First-principles data

- Ge, interstitial H atom paired with a substitutional C atom (Hᵢ–C_Ge), net spin 1 μB at charge 0 and 0 μB at charge -1, in a metastable form at charge 0: DFT-HSE06 (remark: it has rearranged away from the named sites; from an extrapolated curve; such values missed their lab check) relaxation energy (charge 0, from the geometry of charge -1) 0.25 eV, Huang Rhys factor (charge 0, from the geometry of charge -1) 20
- β-Ga₂O₃, Te atom occupying an O lattice site (TeO), on the O site with 4 Ga neighbours at a mean 2.01 Å, net spin 0 μB at charge +6 and 1 μB at charge +5, in a metastable form at charge +5: DFT-HSE06 (remark: it has rearranged away from the named sites; the same atoms are lower as another defect; one charge is never the lowest (negative U); an unsure charge correction; such values missed their lab check) relaxation energy (charge +6, from the geometry of charge +5) 1.90 eV
- o-HfO₂ (Pca2₁), F atom occupying an O lattice site (FO), on the O site with 3 Hf neighbours at a mean 2.10 Å, net spin 1 μB at charge 0 and 0 μB at charge -1, in a metastable form at charge 0: HISS (remark: one charge is never the lowest (negative U); such values missed their lab check) relaxation energy (charge 0, from the geometry of charge -1) 1.49 eV, Huang Rhys factor (charge 0, from the geometry of charge -1) 65, effective phonon energy (charge 0, along the 0/-1 configuration coordinate) 20 meV, relaxation energy (charge -1, from the geometry of charge 0) 1.09 eV, Huang Rhys factor (charge -1, from the geometry of charge 0) 40, effective phonon energy (charge -1, along the 0/-1 configuration coordinate) 22 meV
- 4H-SiC, Ni atom occupying a Si lattice site (NiSi), on the hexagonal site of Si, net spin 2 μB at charge 0 and 3 μB at charge -1: DFT-r2SCAN (remark: such values missed their lab check) relaxation energy (charge 0, from the geometry of charge -1) 0.24 eV, Huang Rhys factor (charge 0, from the geometry of charge -1) 3.4, effective phonon energy (charge 0, along the 0/-1 configuration coordinate) 55 meV, relaxation energy (charge -1, from the geometry of charge 0) 0.27 eV, Huang Rhys factor (charge -1, from the geometry of charge 0) 3.7, effective phonon energy (charge -1, along the 0/-1 configuration coordinate) 60 meV
- GaN, interstitial O atom (Oᵢ), net spin 1 μB at charge -1 and 0 μB at charge -2, in a metastable form at charge -1: DD-r2SCAN (remark: one charge is never the lowest (negative U); such values missed their lab check) relaxation energy (charge -1, from the geometry of charge -2) 0.80 eV, Huang Rhys factor (charge -1, from the geometry of charge -2) 24, effective phonon energy (charge -1, along the -1/-2 configuration coordinate) 30 meV, relaxation energy (charge -2, from the geometry of charge -1) 1.14 eV, Huang Rhys factor (charge -2, from the geometry of charge -1) 31, effective phonon energy (charge -2, along the -1/-2 configuration coordinate) 33 meV
- β-Si₃N₄, Y atom occupying a Si lattice site (YSi), net spin 1 μB at charge 0 and 0 μB at charge -1: DFT-HSE06 (remark: from an extrapolated curve; such values missed their lab check) relaxation energy (charge 0, from the geometry of charge -1) 0.67 eV, Huang Rhys factor (charge 0, from the geometry of charge -1) 9.4
- InGaZnO₄ (P2/m), Se atom occupying an O lattice site (SeO), with its cations ordered, on the O site with 1 Ga + 3 In neighbours at a mean 2.15 Å, net spin 0 μB at charge +6 and 1 μB at charge +5, in a metastable form at charge +6: HISS (remark: it has rearranged away from the named sites; the same atoms are lower as another defect; one charge is never the lowest (negative U); an unsure charge correction; from an extrapolated curve; such values missed their lab check) relaxation energy (charge +5, from the geometry of charge +6) 2.64 eV
- Si, substitutional H atom (HSi): DD-RSH-CAM (remark: unreliable, as a larger cell changes the relaxation energy greatly; this method missed its lab check on levels) relaxation energy (hole capture at charge -1) 0.31 eV, mean phonon energy (hole capture at charge -1) 39 meV